r2SCAN+D3(BJ)-ATM predicts that W2MoSi3Ge3 (C2) has a volume of 14.0 Å³/atom.

vdW-DF-cx predicts that Pb substituting for In in In2AlP2Sb (I-4m2) (1 in 10) (remark: doubtful: it includes the strain energy of another functional's geometry) has an energy of substitution of 1.18 eV.

PBEsol predicts that TiNb2MoN4 (11-20) (#187) (5.8 Å film) has a vacuum work function of 3.44 eV.

PBEsol predicts that BaZnAsF (100) (#129) (4.2 Å film) has an electron affinity χ of 2.88 eV.

HSE06+D4 gives defect stannite zinc gallium sulfide (101) (13.9 Å film) an ionization potential (IP) of 7.01 eV.

PBE+D3(BJ) predicts that In2SeS (#164) has a unit cell dimension a of 3.953 Å, a unit cell dimension c of 16.41 Å, a density of 5.094 g/cc, a mean NN distance of 2.595 Å and a mean layer spacing of 8.207 Å.

PBEsol gives K4Na2Al2AsP3 (Cm) (remark: doubtful) a hole effective mass (harmonic mean over directions) of 2.622 mₑ.

r2SCAN gives Au4PbGe (#119) (remark: doubtful: the k-mesh, or the interpolation on it, may be too coarse) a mean NN distance of 2.934 Å.

r2SCAN gives a 2D sheet of TiSn2S6 (#12) (1 layer) (remark: doubtful: it includes the strain energy of another functional's geometry) a formation energy from the elements of -0.77 eV atom⁻¹.

PBE gives GaAlSb2 (#8) a shortest interatomic distance d_min of 2.691 Å.

PBE predicts that Ge3Sn3N8 (Pm) has a calculated largest gap near EF of 0.705 eV and a calculated highest occupied to lowest unoccupied eigenvalue gap of 0.705 eV.

RPBE predicts that a neutral O vacancy defect (site 3 of 5) in MgH2MoO5 (#2) (36-atom cell, from the pure elements) (remark: doubtful: it includes the strain energy of another functional's geometry) has a defect formation enthalpy ΔHf of 4.91 eV.